Computed values

Compound; Space group; Case; Method; Mean atomic volume [A^3/atom]
Kr; Fm-3m; at 4.5 GPa; HSE06+D3; 33
BrCl₅Cs₂Ge; I4mm; ε_[001] = +1.5%, uniaxial; PET-OMAD-S (machine-learned potential); 30
tungsten gold selenide (W₂AuSe₄); Fd-3m; -; PBEsol; 21
Cd₂Mg₃S₄Se₂Zn; P1; -; PBEsol; 24
rubidium lead cadmium selenide (Rb₂PbCd₂Se₄); C2/m; -; r2SCAN; 32
indium titanium selenide (In₂TiSe₃); P2₁/m; -; rev-vdW-DF2; 25
barium palladium fluoride (BaPdF₅); Immm; -0.5% (001) biaxial strain; PBEsol; 19
titanium molybdenum germanide (Ti₂MoGe₆); C222; -; PBEsol; 15